DFT results

ordered AuIn₀.₅Ga₀.₅O₂ (C2/m) was studied in vdW-DF, where its mean density of states in a window of roughly ±0.2 eV centred on EF equals 0.107 states/eV per atom.

Within LDA (VWN), HfMoS4 (P-6m2) (remark: doubtful) is found to have a mean density of states in a window of roughly ±0.2 eV centred on EF of 0.152 states/eV per atom.

Within DFT-PBEsol, Pr2S2Te (I4/mmm) (at 2 GPa) is found to have a mean density of states in a window of roughly ±0.2 eV centred on EF of 3.162 states/eV per atom, a spin polarisation in the vicinity of the Fermi level of 100 % and a maximum local spin moment of 1.926 μ_B.

gamma′-AlPt₃ (+1.5% uniaxial deformation along [110]) was studied in revPBE, where its mean density of states in a window of roughly ±0.2 eV centred on EF equals 0.661 states/eV per atom and its mean Fermi speed equals 3.869 10⁵ m/s.

Within revPBE, ordered CrHf₀.₅Zr₀.₅N₂ (P2/m) is found to have a mean density of states in a window of roughly ±0.2 eV centred on EF of 0.234 states/eV per atom, a spin polarisation in the vicinity of the Fermi level of -69.51 % and a maximum local spin moment of 2.272 μ_B.

Within MS2, ordered Na₀.₅Li₀.₅FeAs (P4mm) is found to have a mean density of states in a window of roughly ±0.2 eV centred on EF of 0.507 states/eV per atom.

B2 VRu (Pm-3m) was studied in DFT-PBE, where its mean density of states in a window of roughly ±0.2 eV centred on EF equals 1.615 states/eV per atom.

Within LDA (VWN), VMoS₄ (P6̄m2) (under biaxial strain of +1.5% in the (0001) plane) is found to have a mean density of states in a window of roughly ±0.2 eV centred on EF of 0.533 states/eV per atom and a maximum local spin moment of 0.001 μ_B.

Within DFT-r2SCAN, TaCd3 (Pm-3m) (+1% biaxial strain in the (001) plane, other dimensions held) is found to have a mean density of states in a window of roughly ±0.2 eV centred on EF of 0.362 states/eV per atom, a mean Fermi speed of 5.431 10⁵ m/s, an energy difference ΔE with respect to the unstrained lattice of 2.399 meV/atom and a mean biaxial stress (tension positive) of 2.359 GPa.

AuNaCl₂ (P4/mmm) was studied in revPBE (remark: doubtful), where its mean density of states in a window of roughly ±0.2 eV centred on EF equals 0.110 states/eV per atom.

Ni₃Ta₃GeSi₂ (P6̄2m) (at 12 gigapascals) was studied in DFT (LDA), where its mean density of states in a window of roughly ±0.2 eV centred on EF equals 0.723 states/eV per atom.

Mn2NiAuSb2 (R3m) was studied in DFT (LDA), where its mean density of states in a window of roughly ±0.2 eV centred on EF equals 0.341 states/eV per atom, its spin polarisation in the vicinity of the Fermi level equals 7.03 % and its maximum local spin moment equals 3.801 μ_B.

InAu (P4/mmm) (input structure in space group P4/mmm) was studied in DFT-PBE, where its mean density of states in a window of roughly ±0.2 eV centred on EF equals 0.317 states/eV per atom, its mean Fermi speed equals 11.50 10⁵ m/s, its Hill shear modulus equals 7.32 GPa, its polycrystalline Young's modulus (Hill) equals 21.21 GPa, its elastic modulus C11 equals 79.88 GPa and its elastic modulus C12 equals 62.83 GPa.

Mo₂Ti₄CN (P3̄m1) (at 8 gigapascals) was studied in DFT-PBEsol, where its mean density of states in a window of roughly ±0.2 eV centred on EF equals 0.864 states/eV per atom.

Within DFT-PBE, a two-dimensional (2D) nanosheet of ReMo₂WTe₈ is found to have a mean density of states in a window of roughly ±0.2 eV centred on EF of 0.274 states/eV per atom, a spin polarisation in the vicinity of the Fermi level of 9.64 % and a maximum local spin moment of 0.333 μ_B.

MnP-type PdSi (Pnma) (+0.75% biaxial strain in the (001) plane) was studied in DFT-PBE, where its mean density of states in a window of roughly ±0.2 eV centred on EF equals 0.288 states/eV per atom, its energy difference ΔE with respect to the unstrained lattice equals 1.031 meV/atom and its mean biaxial stress (tension positive) equals 1.419 GPa.

Within r2SCAN+D3(BJ), NaSn2As2 (R-3m) (+0.5% biaxial strain in the (0001) plane) is found to have a mean density of states in a window of roughly ±0.2 eV centred on EF of 0.299 states/eV per atom.

Within DFT-r2SCAN, WHfO₄ (Cmmm) is found to have a mean density of states in a window of roughly ±0.2 eV centred on EF of 0.726 states/eV per atom.

Within DFT-PBEsol, ZnCoSn₂S₄ (P4/mmm) is found to have a mean density of states in a window of roughly ±0.2 eV centred on EF of 0.565 states/eV per atom and a spin polarisation in the vicinity of the Fermi level of -72.30 %.

AlNbN₂ (P3̄m1) was studied in DFT-PBE, where its mean density of states in a window of roughly ±0.2 eV centred on EF equals 0.262 states/eV per atom.

NbVS₄ (Cmmm) was studied in DFT (LDA), where its mean density of states in a window of roughly ±0.2 eV centred on EF equals 0.639 states/eV per atom.

Within DFT-PBEsol, rutile WO2 (P42/mnm) (-3% biaxial strain in the (001) plane) is found to have a mean density of states in a window of roughly ±0.2 eV centred on EF of 0.291 states/eV per atom.

Within r2SCAN+rVV10, TiNbSnSrO₆ (F4̄3m) (at 5 gigapascals) is found to have a mean density of states in a window of roughly ±0.2 eV centred on EF of 0.249 states/eV per atom.

Within DFT-PBEsol, PbSi₂C₂Sn (P3m1) is found to have a mean density of states in a window of roughly ±0.2 eV centred on EF of 0.316 states/eV per atom.

NiPtCoMn (Pmmm) (under biaxial strain of -1.5% in the (001) plane) was studied in DFT-PBEsol, where its mean density of states in a window of roughly ±0.2 eV centred on EF equals 1.162 states/eV per atom, its mean Fermi speed equals 2.671 10⁵ m/s, its spin polarisation in the vicinity of the Fermi level equals 29.75 %, its maximum local spin moment equals 2.762 μ_B, its energy difference ΔE with respect to the unstrained lattice equals 5.826 meV/atom and its mean biaxial stress (tension positive) equals -5.290 GPa.

Within DFT-PBEsol, AuAg3In (R3m) (remark: doubtful) is found to have a mean density of states in a window of roughly ±0.2 eV centred on EF of 0.324 states/eV per atom.

Nb3Ga2 (P4/mbm) was studied in PW91, where its mean density of states in a window of roughly ±0.2 eV centred on EF equals 0.405 states/eV per atom.

Within WC, TaTeF2 (P4/mmm) is found to have a mean density of states in a window of roughly ±0.2 eV centred on EF of 0.500 states/eV per atom and a mean Fermi speed of 5.189 10⁵ m/s.

Within LAK, Nb₃Zr (Cmmm) (under biaxial strain of +2.4% in the (001) plane) is found to have a mean density of states in a window of roughly ±0.2 eV centred on EF of 1.407 states/eV per atom and a mean Fermi speed of 3.765 10⁵ m/s.

Within DFT (LDA), Fe4CoNi (Pm) is found to have a mean density of states in a window of roughly ±0.2 eV centred on EF of 1.013 states/eV per atom, a spin polarisation in the vicinity of the Fermi level of -30.16 % and a maximum local spin moment of 2.511 μ_B.

ordered W₀.₅Mo₀.₅N (P6₃/mmc) was studied in vdW-DF-cx, where its mean density of states in a window of roughly ±0.2 eV centred on EF equals 0.342 states/eV per atom.

Y₄PSe₃ (Pm3̄m) (at the lattice parameters of Y₄PTe₃) was studied in DFT (LDA) (remark: doubtful), where its mean density of states in a window of roughly ±0.2 eV centred on EF equals 0.534 states/eV per atom.